Computed values

[PBE+D3(BJ)] ordered W₀.₅Mo₀.₅O₂ (space group Cm), at 1.5 GPa: harmonic mean of the directional hole effective masses = 0.453 mₑ
[revTPSS] ordered Ta₀.₅Nb₀.₅STe (space group P6̄m2): electronic density of states near the Fermi level (within about 0.2 eV) = 1.076 states/eV per atom
[WC] BiSbSe₃, sheet, +2.4% biaxial strain in its plane (remark: doubtful: it includes the strain energy of another functional's geometry): strain-induced change in total energy = 8.369 meV/atom
[PET-OMat-S (machine-learned potential)] RuNbN₂Br₂ (space group P6̄m2) (remark: doubtful: it relaxed to a cell whose proportions differ from the given one's by over 8%): lowest zone-centre optic mode frequency (negative when imaginary) = 18.81 1/cm
[optB88-vdW] ReWSe₂Te₂ (space group P3m1): mean atomic volume = 24.3 Å3/atom
[PBE0@PBE] Al₃Ga₂InAs₆ (space group Pm): theoretical energy band gap = 2.48 eV
[r2SCAN] SnPb₅S₄Se₂ (space group C2/m), -1.5% uniaxial strain along [010]: average electron effective mass = 0.15 mₑ
[PBEsol] C₃Si (space group P4̄m2), +1% biaxial strain in the (001) plane (remark: without LO-TO splitting): highest Γ-point phonon frequency = 1042 1/cm
[LDA] WTeO₆ (space group P4/mmm), at 10 GPa: mean atomic volume = 12.9 Å3/atom
[GW (G₀W₀@PBE)] antiperovskite lithium oxychloride: theoretical energy band gap = 7.18 eV
[PBEsol] Cd₂SO (space group P4/mmm): mean atomic volume = 16.4 Å3/atom
[PBEsol] Ni₃Ru₅ (space group Pmm2): d_max from Ni to its first coordination shell = 2.651 angstrom
[r2SCAN] rock-salt cadmium sulfide (space group Fm3̄m), at 3 GPa (remark: doubtful: it includes the strain energy of another functional's geometry): ΔH relative to the wurtzite (B4) phase = -5.80 meV/atom
[HSE06@PBE] In2SbBr (space group Cm): theoretical energy band gap = 0.67 eV
[PBE] NiCoB (space group Ima2), -1% biaxial strain in the (001) plane: cell parameter a = 4.167 angstrom, unit cell dimension b = 4.924 angstrom, lattice constant c = 5.027 angstrom, mass density = 8.271 g/cc, nearest-neighbor distance averaged over all atoms = 2.106 angstrom, shortest Ni–neighbor distance in the first coordination shell = 2.116 angstrom
[PBE+D3(BJ)] ReMoS₄ (space group Cm): mean atomic volume = 17.1 Å3/atom